r²SCAN run on TaO2 (P21/c) finished: density ρ = 10.11 g cm⁻³, E_compound − E_competing phases = 40 meV atom⁻¹, E_coh = 7.40 eV per atom [experiment: TaO2 (tetragonal, P42/mnm): density = 10 g/cm³ (298 K)]
a calculation of effective masses (r2SCAN on HSE06's structure, without spin-orbit coupling) run on CaMg2P2 (#164) finished: mh* along the lightest direction = 0.25 m0, largest principal effective mass of holes = 1.18 m0, VB1–VB2 splitting at the VBM = 0.14 eV, minimum energy separation to the next conduction band for states near the CBM = 1.30 eV, smallest energy separation to the next band among states near the valence band maximum = 0.06 eV
r²SCAN run on LiPdH2 (I41/amd) finished: heat of formation = -0.39 eV per atom
r²SCAN run on ordered ScMg1.5Cd1.5 (#115) finished: magnetization M = 0.00 μ_B/atom
r2SCAN+rVV10 run on CsI2O5F (#8) finished: density ρ = 4.34 g cm⁻³, E_compound − E_competing phases = 67 meV atom⁻¹, E_coh = 2.98 eV per atom
r²SCAN run on NaI3Br3 (#1) finished: magnetization M = 0.00 μ_B/atom
r²SCAN run on SrPd2Ag4 (#139) finished: magnetization M = 0.00 μ_B/atom
derived from r2SCAN and from Eliashberg theory (on PBEsol's linear response) run on LiPbSn2 (#123) finished: μ₀H_c(0 K) = 25 mT
r2SCAN, from the optical spectrum run on LiNiGe (#129), wavelength: 633, thickness: 10 finished: plasma frequency of the Drude term = 5.12 eV
r²SCAN run on Sr2Ta2O7 (#36) finished: ε∞ = 4.12, minimum optical phonon frequency at q = 0 = 21 cm-1, top of the phonon spectrum at Γ with the LO–TO correction applied = 879 cm-1, mean polar phonon frequency = 29 cm-1
r²SCAN run on RuIrInSn3 (#160) finished: mean atomic volume = 21.3 A^3/atom
r2SCAN with independent particles and HSE06's gap, at 589 nm run on TaO(PO4) (#62) finished: birefringence Δn at 589 nm for a photon energy below the direct gap = 0.059, refractive index n at 589 nm (below the direct band gap) = 1.83